At the r2SCAN level, the (10-11) face of GdTi6Sn4 in R-3m (Gd termination above TiSn) shows a work function of 3.07 eV.

According to r2SCAN, the (10-11) face of Zr2Co3Sn2 in R3m (a half-occupied layer of Sn termination above Zr) has a work function of 3.84 eV.